Simulation summary

When 2H-CuScO2 is calculated with HSE06's gap, shifted by Allen-Heine-Cardona theory (r2SCAN) and a learned potential's expansion (of a structure that only it relaxed), the Eg (300 K, r2SCAN phonons) is 3.29 eV.